{"formula": "AuZr5N3", "sg": "P4/mmm", "xc": "PBE", "magnetic moment [μ_B/atom]": 0.00}
{"formula": "Sr₃ScRhO₆", "sg": "R3̄c", "xc": "LDA", "magnetic moment [μ_B/atom]": 0.00}
{"formula": "threefold-coordinated oxygen vacancy adjacent to Mg in polar HfO₂ at Δμ(O) = −3 eV", "xc": "VASP (HSE06 single points, Freysoldt)", "remark": "Fermi level 2 eV below the conduction edge", "defect formation energy (DFE) [eV]": 1.99}
{"formula": "MgO", "sg": "Fm3̄m", "xc": "PBEsol", "magnetic moment [μ_B/atom]": 0.00}
{"formula": "KCu4Ge2", "sg": "R-3m", "xc": "r2SCAN", "ρ [g/cm^3]": 5.77, "energy relative to the most stable decomposition products [meV/atom]": 70, "atomization energy per atom [eV/atom]": 3.48, "total DOS at the Fermi energy [per eV per atom]": 0.43}
{"formula": "Pb₂BiF₇", "sg": "I4", "xc": "r2SCAN", "magnetic moment [μ_B/atom]": 0.00}
{"formula": "arsenic-doped WS₂ with a dopant concentration of 10^15.3 cm⁻³, annealed at 650 °C after growth at 675 °C, an anion share of 0.6 and a hydrogen partial pressure of 10^−0.5 bar", "xc": "VASP (PBEsol with hybrid band edges)", "remark": "hydrogen from H2 or its compound with the anion, whichever gives it the lower chemical potential; in holes, at the solubility limit", "log10 of the maximum achievable doping in cm⁻³": 15.76}
{"formula": "Hg₂GaTaO₆", "sg": "R3̄", "xc": "r2SCAN+rVV10", "ρ [g/cm^3]": 10.72, "energy relative to the most stable decomposition products [meV/atom]": 57, "atomization energy per atom [eV/atom]": 4.77}
{"formula": "KCdPO₄", "sg": "P6₃", "xc": "r2SCAN", "average volume per atom [A^3/atom]": 16.1}
{"formula": "Br|Ge1Si1|CN with 25×10¹² electrons per cm²", "xc": "r2SCAN", "Stark contribution to the band-gap shift [meV]": 41, "gate voltage [V]": 1.67, "capacitance equivalent thickness [nm]": 1.42}
{"formula": "TaRuH", "sg": "Pmma", "xc": "r2SCAN+rVV10", "E_form [eV/atom]": -0.23}
{"formula": "ZrTiC", "sg": "F4̄3m", "xc": "r2SCAN", "average volume per atom [A^3/atom]": 15.5}
{"formula": "Ta2B", "sg": "Cmcm", "case": "(021) surface", "xc": "r2SCAN", "workfunction [eV]": 4.22}
{"formula": "ThCu4Al8", "sg": "I4/mmm", "case": "interstitial H", "xc": "r2SCAN", "H binding energy (one added atom) [eV]": -0.61, "ΔV on adding one H atom [Å³]": 1.9, "difference in total cell magnetic moment (with minus without one interstitial H atom) [μ_B]": 0.00}
{"formula": "Rb₂CaH₄", "sg": "I4/mmm", "xc": "r2SCAN", "computed lowest direct bandgap [eV]": 3.77}
{"formula": "beryllium-doped GaAs with a dopant concentration of 10^19.6 cm⁻³, annealed at 725 °C after growth at 900 °C, an anion share of 1 and a hydrogen partial pressure of 10^−1 bar", "xc": "VASP (PBEsol)", "log10 hole carrier concentration (cm-3)": 19.60, "log10 dopant solubility [cm^-3]": 20.65, "supersaturation in energy terms [eV]": -0.578}
{"formula": "BaSrPt₂", "sg": "Pmmn", "xc": "r2SCAN+rVV10", "magnetic moment [μ_B/atom]": 0.00}
{"formula": "SrZn₂P₂", "sg": "P3̄m1", "xc": "r2SCAN", "E_form [eV/atom]": -0.84}
{"formula": "Yb₃SiO", "sg": "Pnma", "case": "(110) slab", "xc": "r2SCAN+rVV10", "surface energy γ [J m⁻²]": 1.42}
{"formula": "Ba₃IrC", "sg": "Pmmm", "xc": "r2SCAN+rVV10", "magnetic moment [μ_B/atom]": 0.21}
{"formula": "Ca₃Be₂As₂S₂", "sg": "R3̄m", "xc": "r2SCAN", "computed band-gap energy [eV]": 1.17}
{"formula": "BaCd₂I₆", "sg": "Cmmm", "case": "(010) slab", "xc": "r2SCAN+rVV10", "valence band maximum below the vacuum level [eV]": 6.42}
{"formula": "Ca₄P₆N₁₂S", "sg": "I4̄3m", "xc": "r2SCAN", "magnetic moment [μ_B/atom]": 0.00}
{"formula": "SrTiTeO6", "sg": "P312", "xc": "r2SCAN+rVV10", "ρ [g/cm^3]": 4.82, "energy relative to the most stable decomposition products [meV/atom]": -38, "atomization energy per atom [eV/atom]": 5.45}
{"formula": "Rb₂Ac₂Bi₂O", "sg": "I4/mmm", "xc": "r2SCAN+rVV10", "magnetic moment [μ_B/atom]": 0.00}
{"formula": "Rb2CdHfO4", "sg": "P2/m", "xc": "r2SCAN", "E_form [eV/atom]": -2.27}
{"formula": "Ba₂Sc₂O₅", "sg": "Ima2", "case": "compare: mixture", "xc": "LDA against the same mixture", "ΔE_LDA vs. competing-phase mixture [meV/atom]": 41}
{"formula": "1200 °C-grown Si with 10^20.4/cm³ Tl doping", "xc": "Our DFT code (r2SCAN)", "log10 hole carrier concentration (cm-3)": 20.40, "acceptor level above the valence band maximum [eV]": 0.122, "base-10 logarithm of the compensating charge per cubic centimeter": 14.78}
{"formula": "Ba2Ce4Rh11", "sg": "P-3m1", "xc": "PBE", "ρ [g/cm^3]": 9.47, "energy relative to the most stable decomposition products [meV/atom]": 50, "atomization energy per atom [eV/atom]": 5.47, "total DOS at the Fermi energy [per eV per atom]": 1.28}
{"formula": "Cu₂ZnHfTe₄", "sg": "P4̄2m", "xc": "HSE06", "computed lowest direct bandgap [eV]": 1.90}
{"formula": "Ca dopant in Al₁₅Ga₂₁N₃₆", "xc": "HSE06 multiphonon capture (equal parabolas, linear coupling) plus radiative capture", "common logarithm of the hole capture coefficient C_h [cm³/s]": -6.51}
{"formula": "SrMg₂N₂", "sg": "P3̄m1", "xc": "r2SCAN", "E_form [eV/atom]": -0.87}